Q: What does HSE06 hybrid DFT give for PtGa2Br8 (C2/m)?
A: The theoretical band gap is 3.27 eV.

Q: What does HSE06 with spin-orbit coupling give for hexagonal antiperovskite Ba3SbN?
A: The theoretical band gap is 1.35 eV.

Q: What does r2SCANh give for KNa(NO3)2 (#160)?
A: The theoretical band gap is 4.46 eV.

Q: What does an optimally tuned hybrid with spin-orbit coupling give for RhNbO4 (I41md)?
A: The theoretical band gap is 2.02 eV.